anatase TiO2 (I41/amd), Sn on Ti's site, in its lowest form at each charge; HSE06 (remark: an unsure charge correction; the supercell may bias an open shell's anisotropy; not checked against measurements); transition level above the valence band top at a hydrostatic volume change of +1.5% (+1/0): 0.624 eV; transition level above the valence band top at +2% biaxial strain in the (001) plane (+1/0): 0.657 eV; transition level above the valence band top at +1% strain under uniaxial stress along [100] in the most favourable orientation (+1/0): 0.645 eV